First-principles data

Q: What does PBEsol give for In4GaAlSb6 [C2]?
A: The E_f is 0.02 eV per atom.

Task: estimate the HSE12s result for a Ga atom occupying a Zn lattice site in LaZnC [C2/m] (substitution level 1/8).
Answer: near-Fermi-level density of states (DOS, window half-width ≈ 0.4 eV) 0.546 states/eV per atom

Q: What does MACE-MPA-0 (machine-learned potential) give for Cu3Si2 [R-3m]?
A: The volume per atom is 12.7 Å3/atom.

Task: estimate the r2SCAN result for ordered NbW0.8Mo0.2(110) [P4/mmm] (4.5 Å thick).
Answer: surface energy γ 2.88 J/m2

Q: What does PBEsol give for VWMo2Si8 [Cmm2]?
A: The frequency of the lowest Γ-point optical mode (negative values denote imaginary frequencies) is 122.1 cm-1.

Task: estimate the PET-OMat-S (machine-learned potential) result for NiCu4 [I4/m].
Answer: E_f 0.00 eV per atom

Q: What does r2SCAN give for the neutral Se vacancy in MnBi2Se4 [I4_1/amd] (supercell size: 28 atoms, reference: pure elements) (remark: doubtful: it includes the strain energy of another functional's geometry)?
A: The formation enthalpy is 1.87 eV.

Q: What does HSE06 give for a S atom occupying an As lattice site in LaAuAsH [P3m1] (substitution level 1/8)?
A: The calculated largest eigenvalue gap in the neighborhood of the Fermi level is 0.739 eV and the calculated gap between the highest occupied and lowest unoccupied levels is 0.000 eV.

Task: estimate the r2SCAN result for Ga2B3P5 [Imm2].
Answer: unit-cell parameter a 3.436 Å, b-axis length 17.56 Å and c-axis lattice parameter 4.876 Å

Q: What does PBEsol give for a Si atom occupying an Al lattice site (12-fold site) in CoAl4 [I4/mmm] (substitution level 1/36)?
A: The near-Fermi-level density of states (DOS, window half-width ≈ 0.4 eV) is 0.452 states/eV per atom.

Task: estimate the r²SCAN+D3(BJ) result for a P atom occupying a S lattice site (site 4 of 5) in ordered GaTe0.375S0.625 [P1] (substitution level 1/10).
Answer: ΔE_sub 1.55 eV

Task: estimate the PBEsol result for a thin (110)-oriented layer of MnPt2Al (thickness t ≈ 12 Å) (remark: not the ground state).
Answer: near-Fermi-level density of states (DOS, window half-width ≈ 0.2 eV) 0.444 states/eV per atom, spin polarization ratio near the Fermi energy -19.41 % and largest atomic spin magnetic moment 4.201 μ_B

Task: estimate the PBEsol result for Ti2NbCN2(110) [I4mm] (4.3 Å thick).
Answer: near-Fermi-level density of states (DOS, window half-width ≈ 0.2 eV) 0.413 states/eV per atom

Q: What does HSE06 give for a thin (001)-oriented layer of SrIr4Ga2Ge4 (slab thickness of about 9 Å, indexed in the ordered cell, Ge atoms nearest the surface replaced with Sn)?
A: The calculated energy gap is 0.00 eV.

Task: estimate the HSE06 result for an Ir atom occupying a Rh lattice site (site 2 of 3) in Ca2RuRh3Si4 [P-4m2] (substitution level 1/12).
Answer: near-Fermi-level density of states (DOS, window half-width ≈ 0.4 eV) 0.277 states/eV per atom

Q: What does PET-OMAD-S (machine-learned potential) give for a Cd atom occupying a Tl lattice site in TlBiSSe [R3m] (substitution level 1/7)?
A: The ΔE_sub is 0.42 eV.

Task: estimate the MACE-MPA-0+D3(BJ) (machine-learned potential) result for Cs4CdHgTe4 [I222].
Answer: transverse wave speed cT in a polycrystalline solid 1.147 km/s and Debye temperature ΘD from the average sound velocity 107.6 K

Q: What does r²SCAN-L give for a S atom occupying a Se lattice site (site 1 of 2) in Sc3SbSe2 [C2/c] (substitution level 1/12)?
A: The near-Fermi-level density of states (DOS, window half-width ≈ 0.4 eV) is 0.551 states/eV per atom.

Q: What does HSE06 give for MgScZr2(110) [P4mm] (6.7 Å thick)?
A: The work function φ is 3.45 eV.

Task: estimate the PBEsol result for FeCo4Pt5 [Pmmm].
Answer: frequency of the lowest Γ-point optical mode (negative values denote imaginary frequencies) 50.77 cm-1

Task: estimate the PBEsol result for the neutral Ir vacancy in KIrS2 [R-3m] (supercell size: 28 atoms, reference: pure elements).
Answer: formation enthalpy 2.82 eV

Q: What does PBEsol give for Co7Pd2Ni [P3m1]?
A: The unit-cell parameter a is 2.547 Å and the c-axis lattice parameter is 20.31 Å.

Task: estimate the HSE06 result for a Pd atom occupying a Cd lattice site in zincblende CdS (substitution level 1/16) (remark: doubtful: it includes the strain energy of another functional's geometry).
Answer: ΔE_sub 2.51 eV

Task: estimate the r2SCAN result for MgCr5TeSe7 [R3m].
Answer: calculated energy gap 0.00 eV

Task: estimate the PBEsol result for Y5FeTe4 [I4/m].
Answer: near-Fermi-level density of states (DOS, window half-width ≈ 0.4 eV) 0.664 states/eV per atom

Task: estimate the r2SCAN result for a Co atom occupying a Pd lattice site in PdAl2 [Fm-3m] (substitution level 1/8).
Answer: near-Fermi-level density of states (DOS, window half-width ≈ 0.4 eV) 0.406 states/eV per atom

Task: estimate the WC result for a neutral Co-on-Ge antisite in SrCo2GeN [Cmcm] (30-atom cell, from the pure elements) (remark: doubtful: it includes the strain energy of another functional's geometry).
Answer: formation enthalpy 2.61 eV

Q: What does HSE06 give for Cu4Si2Se5S [Cm]?
A: The volume per atom is 20.4 Å3/atom.

Task: estimate the PBEsol result for a Sb atom occupying a Si lattice site (site 1 of 2) in SnSi3C2Ge2 [C2] (substitution level 1/18).
Answer: calculated largest eigenvalue gap in the neighborhood of the Fermi level 0.305 eV and calculated gap between the highest occupied and lowest unoccupied levels 0.000 eV

Task: estimate the r2SCAN result for W4Ni3(010) [Cm] (6.6 Å thick).
Answer: average nearest-neighbour interatomic distance 2.487 Å, extent of the slab's atomic coordinates along the surface normal 5.264 Å and shortest interatomic contact 2.378 Å

Task: estimate the vdW-DF2 result for the (11-20) surface of Nb4GeC2Sb [P-6m2] (8.2 Å film).
Answer: work function φ 3.94 eV

Q: What does r2SCAN give for a neutral Au vacancy in Ba3SrAu4 [Im-3m] (32-atom cell, from the pure elements)?
A: The formation enthalpy is 1.31 eV.